Computed values

AgCu$_3$ScMg (R3m, #160); LDA; calculated band gap: 0.00 eV
ZrAg$_2$CdS$_4$ (I$\bar{4}$, #82); r2SCAN+rVV10; formation energy: -0.88 eV per atom
MgLi$_2$GeS$_2$Se$_2$ (C2, #5); HSE06 (remark: doubtful); electron effective mass: 0.31 electron masses
PbGe$_9$ (R3m, #160); PBEsol (remark: without LO-TO splitting); highest zone-center phonon: 275 cm⁻¹